First-principles data

| compound | space group | system | functional | remark | result |
|---|---|---|---|---|---|
| gas-phase protolysis IrCp(CO)2 + N2H4 → Ir(NH2NH)(CO)2 + CpH | - | - | PW6B95-D3(BJ)//ωB97X-D3(BJ) | the same calculation in ωB97M-V missed its lab check on transition metals' reaction enthalpies | reaction enthalpy at 298 K 91.5 kJ/mol |
| borophosphosilicate glass (BPSG) with 3 B and 2 P atoms per 14 Si atoms (Si28B6P4O75 cell) | - | reaction B-O + HCl → B-Cl + H-O of one molecule with one B-O bond, one typical 1.36 Å bond, attacked B coordination: 3 O, leaving O coordination: 1 B + 1 Si, angle at leaving O: 137°, molecule adjacent, before reaction | r2SCAN+rVV10 | the glass is a bond-switching model | Bader charge of the attacked B 2.44 e; Bader charge of the leaving O -1.62 e; Bader charge of the molecule's Cl -0.37 e; Bader charge of the transferred H 0.37 e |
| quartz (silica) | P3_221 | pair made of a B-on-Si substitution and a Ga-on-Si substitution (B(Si)–Ga(Si)), charge -1, spin 1/2, about C1 symmetry, nucleus: B with 4 O at 1.43 to 1.53 Å, part of the defect, 1.53 Å from the atom with the most spin | HSE06 hybrid DFT | - | quadrupole coupling eQVzz/h of ¹¹B 0.98 MHz; field-gradient asymmetry η 0.32; net spin on the atom (in its Voronoi cell) -0.014 electrons; net s spin on the atom (in its PAW sphere) -0.004 electrons; net p spin on the atom (in its PAW sphere) -0.013 electrons |
| reaction Ru(cyclo[CH2CHCHCHCHCH])(cymene)* → Ru(cymene)* + cyclo[CH2CHCHCHCHCH]* on Ru(10-11) | - | cymene: p-cymene | RPBE//rev-vdW-DF2 | this method puts whole depositions too far uphill | reaction energy (each species adsorbed separately) -1.51 eV |
| gas-phase reaction Al(MeCp) → Al + MeCp | - | - | a collision-limit estimate on ωB97M(2)//PBE0-D3(BJ) with Lindemann falloff | not checked against measurements | log10 of an upper bound on the rate constant in s⁻¹ (300 °C, in 100 Pa of N2) -18.4 |
| 3-layer stack of InSe in AbbA CaaC AbbA stacking | - | stacking read from the bottom up, capitals denote anions, perpendicular displacement field D/ε0, positive from bottom to top, ions clamped | HSE06 on r2SCAN+rVV10 geometries | not checked against measurements | out-of-plane electronic polarizability per area over ε0 (slope of the potential step against the field) 21.45 Å |
| orthorhombic CuBi | Pmma | DFT-r2SCAN optimised structure, b0 < a0 < c0 | r2SCAN + spin-orbit coupling | without dispersion, so weakly bound layers or chains may lie too far apart | mean Fermi velocity 8.16 ×10⁵ m/s |
| Mn + Ba system (two neutral atoms in free space) | - | collision: head-on, energy: CM frame, electronic state: lowest found | scalar-relativistic CCSD(T) | not checked against measurements | distance of closest approach (at 10 eV) 1.652 Å; distance of closest approach (at 30 eV) 1.380 Å; distance of closest approach (at 100 eV) 1.099 Å; distance of closest approach (at 300 eV) 0.864 Å; distance of closest approach (at 1000 eV) 0.621 Å; distance of closest approach (at 3000 eV) 0.446 Å |
| interstitial oxygen in amorphous Ga2O3 | - | site relaxing to a peroxide at q = 0, d(O–Ga) = 1.95, 2.01 Å on the first O and 2.02, 2.13 Å on the second, EF = E_CBM, μ_O = ½E(O2) | r2SCAN meta-GGA | a learned potential made the glass; not checked against measurements, and a related check on crystals missed; a single hole may be bound too weakly; one site in one model | formation energy (charge -1) 0.17 eV |
| amorphous HfO2 with 6.7 OH groups/nm² | - | C atom (bonded to 2 H, N and C) of intact adsorbed BuNH2, surface coverage 0.84 nm⁻² | r2SCAN ΔSCF on r2SCAN+rVV10 geometries | its lab check passed, but had no case like this; one small patch, and a learned potential made the glass | core-level C 1s binding energy (from the vacuum level of the adsorbate-free surface, calibrated to one measured line) 290.66 eV |
| P-doped amorphous SiO2 (PSG) with eight Si atoms for every P atom (simulation cell Si32P4O74) | - | reaction P-O + HF → P-F + H-O of one molecule with one P-O bond, attack on P in one PO4 unit, breaking a representative 1.56 Å bond to the O that bridges 1 P and 1 Si at 143° | PBE0-D3(BJ) on r2SCAN+rVV10 geometries | the glass is a bond-switching model; the highest of 3 saddles; the H passes by way of another atom; a higher saddle may lie on the way | calculated gap of the cell at Γ (at the transition state) 7.29 eV |
| N2 interstitial in amorphous Ga-Zn oxide with a cation ratio of Ga:Zn = 1:5 | - | charge 0, as an N2 molecule, with N bonded to Zn at 2.44 Å, and N bonded to no metal | r2SCAN meta-GGA | a learned potential made the glass | N-N bond length 1.096 Å; highest harmonic wavenumber of the defect's atoms, with the host held 2362 cm-1; mean Bader charge of that N -0.06 e |
| rock salt GaN with Be on 8.33% of the cation sites and O on 8.33% of the anion sites | - | stress-free, one quasi-random Ga44Be4N44O4 cell | DFT-LDA | not checked against measurements | lattice constant a 4.173 Å |
| cubic carbon | Fd-3m | Sb on a lattice site (Sb(C)), charge-state-specific ground-state geometry | HSE06 hybrid DFT | it may have changed its form | change in formation energy at +1% strain under uniaxial stress along [110] in the most favourable orientation (charge 0) -622 meV |
| Cu(111) (clean surface) | - | tetrakis(dimethylamido)hafnium adsorbed on a full inhibitor layer of 1-octanethiol (bound by OctSH → C8H17S* + ½ H2; 6.1 per nm²), less one molecule per cell,, cell footprint 1.48 nm², gas pressure set to 10 Pa | transition-state theory on r2SCAN+rVV10 | not checked against measurements; with estimated vibrations | log10 of the equilibrium fractional coverage by the intact molecule, ignoring reactions (250 °C) -10.2 |
| gaseous TiF4(AsH3) | - | name: (arsine)tetrafluorotitanium | ωB97M-V without VV10//ωB97X-D3(BJ) | - | dipole moment 3.54 D |
| C54 TiSi2(001) roughened by a half-monolayer strip of its own atoms between two straight steps | - | steps about 12.4 Å apart, 118 Å² surface cell, with a the shortest axis and c the longest | LAK + Boltzmann transport | the same calculation in r2SCAN missed its lab check on pure metals; the bare face reconstructs in this cell | diffuseness 1 - p of electron scattering (share of drift momentum lost, 0 if specular) 0.701; added resistivity times thickness per surface of a thick film (averaged over current directions) 11.47 μΩ cm nm; added resistivity times thickness per surface of a thick film (current along [1-10], parallel to the steps) 9.43 μΩ cm nm; added resistivity times thickness per surface of a thick film (current perpendicular to [1-10], across the steps) 13.55 μΩ cm nm |
| intermediate of the gas-phase protolysis Pt(MeCp)(CH3)3 + HI → Pt(MeCp)(CH3)2I + CH4 | - | singlet, of the bonds that change in the reaction only the original Pt-C and the new H-C are present | ωB97X-D3(BJ) | - | H-C distance (bond that the reaction forms) 1.15 Å; H-C Mayer bond order (bond that the reaction forms) 0.73 |
| the aqueous cleavage of the Sn-O bond of Sn(CH3)(OH)2-OSn(OH)2CH3 (a cluster model of a tin-oxo resist) by oxalic acid | - | 3 further explicit waters, etchant at 1 mol/L, a path on which the metal first binds the new group | B3LYP-D4/C-PCM | this method missed its lab check; the metal has fewer neighbors than in many solids, so may react far more easily than its film; the metal may hold too few waters; ωB97M-V's barriers on metals are below measured ones; forms with a further bridge, which can be much lower, were left out | Gibbs energy rise at 25 °C (between the two points that set ωB97M-V's barrier) 32.1 kJ/mol |
| sublimation In2(C5H9O2)2(Et)4(s) → In2(C5H9O2)2(Et)4(g) (C5H9O2 has SMILES [O-]CC1CCCO1) | - | P21/c molecular solid, 4 f.u. in each primitive cell, hypothetical packing borrowed from the analogous aluminum compound | r2SCAN-D4//rev-vdW-DF2 | the same calculation in rev-vdW-DF2 missed its lab check on differences between like compounds | static sublimation energy (no vibrations) 118.0 kJ/mol; sublimation enthalpy at 298 K (estimated as the static energy minus 2RT) 113.1 kJ/mol; D4 dispersion part of the static sublimation energy 80.5 kJ/mol |
| reaction Nb2Cl10(cr) = Nb2Cl10(g) | - | P21/c molecular crystal with 2 formula units in the primitive unit cell | r2SCAN+rVV10//rev-vdW-DF2 | the same calculation in rev-vdW-DF2 missed its lab check on differences between like compounds | static sublimation energy (no vibrations) 121.3 kJ/mol; sublimation enthalpy at 298 K 116.2 kJ/mol |
| YAG (YAG) | - | Zr-on-Y substitution (Zr(Y)) | DD-RSH-CAM | this method missed its lab check on levels | zero phonon line (hole capture at charge 0) 6.07 eV; relaxation energy (hole capture at charge 0) 1.09 eV; mean phonon energy (hole capture at charge 0) 76 meV; lower bound on the Huang Rhys factor (hole capture at charge 0) 14.4; classical barrier to nonradiative capture (hole capture at charge 0) 5.70 eV; emission peak if radiative (hole capture at charge 0) 4.98 eV |
| the gas-phase reaction TaCl3 → TaCl2 + Cl | - | - | ωB97M-V//PBE0-D3(BJ) | spin-contaminated; a ground state's spin is unsure | reaction enthalpy at 298 K 473.0 kJ/mol |
| gaseous triisopropoxoaluminium (Al(OiPr)3) | - | Al atom (bonded to 3 O), single molecule in vacuum | RPBE ΔSCF on r2SCAN+rVV10 geometries | its lab check passed, but lacked some of these elements; its calibration, in a metal, may not carry over | core-level Al 2p3/2 binding energy (from the vacuum level, calibrated to one measured line) 79.72 eV |